Q: What does GGA-PBEsol give for half-Heusler LiCaP [F4̄3m]?
A: The cell volume per atom is 22.1 Å3/atom.

Task: estimate the SevenNet-0 (machine-learned potential) result for CoCuIn₃ [P3m1] ((112̄0)-plane biaxial strain: +3%).
Answer: cell volume per atom 19.0 Å3/atom

Q: What does HISS give for ZrMo₃N₂ [Amm2]?
A: The cell volume per atom is 12.8 Å3/atom.

Q: What does SG4 give for Zn₃Ge₃P₃SbAs₂ [Cm]?
A: The cell volume per atom is 21.8 Å3/atom.

Q: What does HSE give for Tl₂ThSnS₄ [P2/m]?
A: The cell volume per atom is 28.3 Å3/atom.

Q: What does HSE give for MgHg3ZnS5 [R3m]?
A: The cell volume per atom is 24.1 Å3/atom.

Task: estimate the TM result for RuPt [Pm3̄m].
Answer: cell volume per atom 14.6 Å3/atom

Task: estimate the GGA-PBEsol result for Si5C4Ge [Cm].
Answer: cell volume per atom 11.9 Å3/atom